With rev-vdW-DF2//r²SCAN+rVV10, we obtain for the reaction C3H8(g) → CH(CH3)2* + H* (dissociative adsorption) at the two atoms of one dimer (bare Si and bare Si) on otherwise H-covered 3C-SiC(001)-2×1 (1.52 nm² cell) (remark: not checked against measurements) an E_ads before reaction (negative = bound) of -0.35 eV and an energy of the product relative to the separated reactants of -2.38 eV.
Calculations on the ligand transfer F* + Hhfac → hfac* + HF, which hands hfac to a top Si atom (originally bonded to 3 N and 1 F) on F/NH-terminated β-Si₃N₄(0001) (6.0 F/nm², 6.0 NH/nm²) (surface area of 1.50 nm² per cell) with r²SCAN+rVV10 (remark: not checked against measurements) yield an E_ads before reaction (negative = bound) of -0.63 eV, an energy of reaction from the isolated reactants to the adsorbed products, without desorption of 0.35 eV and an E_rxn for the most stable form of the surface found, isolated reactants to isolated products of 0.62 eV.
With r²SCAN+rVV10, we obtain for the etch step (*C)3CH + I(g) → (*C)3C• + HI(g) (I• taking H) on mono-H-terminated diamond(111) (one H per top C) (surface area of 0.88 nm² per cell) (remark: not checked against measurements; the gas has taken charge in one state, which semilocal DFT tends to put too low; without the halogen atom's spin-orbit coupling) an E_ads before reaction (negative = bound) of -0.78 eV.
With rev-vdW-DF2//r²SCAN+rVV10, we obtain for the etch step (*O)3Si(OH) + HF(g) → (*O)2SiF(OH) + *OH (HF breaking the Si-O back bond) on amorphous SiO2 with 1.4 free OH per nm² (at the Si that starts bonded to O at 1.62, O at 1.63, O at 1.65 and O at 1.66 Å, whose 1.66 Å bond breaks, 1.45 nm² cell) (remark: not checked against measurements; one patch of a glass that a learned potential made; one site of one small amorphous model; the surface is metastable, as it has a lower form) an adsorption energy E_ads before reaction (negative = exothermic) of -0.43 eV.
Calculations on the etch step (*Ge)(*GeH)Ge(OH)2 + H2O(g) → (*Ge)Ge(OH)3 + *GeH2 (H2O breaking the Ge-Ge chain bond; once the site has reacted with 1 H2O) on Ge(110) surface with each topmost Ge atom bonded to one H atom (simulation cell of 1.36 nm²) with HSE06-D3(BJ)//r²SCAN+rVV10 (remark: not checked against measurements) yield an adsorption energy E_ads before reaction (negative = exothermic) of -0.46 eV and an E(product) − E(separated reactants) of 0.58 eV.
With HSE06-D3(BJ)//r²SCAN+rVV10, we obtain for the reaction O-ZnEt* + H2O → O-Zn(OH)* + C2H6 (co-reactant's ligand exchange; following O-H* + ZnEt2 → O-ZnEt* + C2H6; the grafted Zn is bonded to one O and two OH of the surface) on hydroxylated α-Al₂O₃(0001) surface with 15.3 nm⁻² of bridging OH (in-plane supercell area of 1.37 nm²) (remark: not checked against measurements; the reference surface relaxed to a lower form) an adsorption energy E_ads of the reactant (negative = exothermic) of -0.63 eV, an E(separated products) − E(separated reactants) of -0.51 eV, an E(adsorbed products before desorption) − E(separated reactants) of -0.81 eV and a desorption energy E_des of the gaseous product of 0.30 eV.
With RPBE//r²SCAN+rVV10, we obtain for the reaction SiMe3(NMe2) → SiMe3* + NMe2* (dissociative adsorption) on adsorbate-free Re(0001) (A = 1.05 nm² per surface cell) (remark: not checked against measurements) an E_ads before reaction (negative = bound) of 0.66 eV and an energy of the product relative to the separated reactants of 0.35 eV.
With HSE06-D3(BJ)//r²SCAN+rVV10 with a ωB97M-V cluster correction, we obtain for the reaction Si-H* + SiH2(NHtBu)2 → Si-SiH2(NHtBu)* + tBuNH2 (ligand exchange on a hydrogen-ended surface) on H/Si(100)-(2×1) with one H at each end of every dimer (in-plane supercell area of 1.18 nm²) (remark: not checked against measurements) an adsorption energy E_ads of the reactant (negative = exothermic) of -0.68 eV, an E(separated products) − E(separated reactants) of 0.27 eV, an E(adsorbed products before desorption) − E(separated reactants) of -0.06 eV and a desorption energy E_des of the gaseous product of 0.33 eV.
With rev-vdW-DF2//r²SCAN+rVV10, we obtain for the etch step CH3Cl(g) → CH3 (on 1 O) + Cl (on 3 Y) (CH3Cl breaking its C-Cl bond) on pristine (111) facet of bixbyite-phase Y₂O₃ (simulation cell of 1.94 nm²) (remark: not checked against measurements) an adsorption energy E_ads before reaction (negative = exothermic) of -0.83 eV and an E(product) − E(separated reactants) of -2.94 eV.
Calculations on the ligand transfer F* + Zn(acac)2 → acac* + ZnF(acac), which hands acac to a top Li atom (originally bonded to 5 F) on LiF(100) surface (surface area of 1.18 nm² per cell) with rev-vdW-DF2//r²SCAN+rVV10 (remark: not checked against measurements; crowded by its periodic images) yield an E_ads before reaction (negative = bound) of -0.86 eV.
With r²SCAN+rVV10, we obtain for the reaction N2H4 → NH2* + NH2* (dissociative adsorption) on adsorbate-free Au(111) (A = 1.16 nm² per surface cell) (remark: not checked against measurements) an E_ads before reaction (negative = bound) of -0.87 eV, an energy of the product relative to the separated reactants of 0.50 eV and a reaction energy at the most stable site found, from separated reactants to product of -0.62 eV.
Calculations on the ligand transfer F* + AlCl(CH3)2 → Cl* + AlF(CH3)2, which hands Cl to the added Zr atom (originally bonded to 6 F; already with 2 Cl in place of as many F) on β-ZrF₄(100) with one added ZrF₄ unit (surface area of 1.54 nm² per cell) with r²SCAN+rVV10 (remark: not checked against measurements) yield an E_ads before reaction (negative = bound) of -1.75 eV, an E_rxn, isolated reactants to isolated products of 0.19 eV, an energy of reaction from the isolated reactants to the adsorbed products, without desorption of -0.95 eV, a desorption energy (E_des) of the gas-phase product of 1.14 eV and an E_rxn for the most stable form of the surface found, isolated reactants to isolated products of 0.07 eV.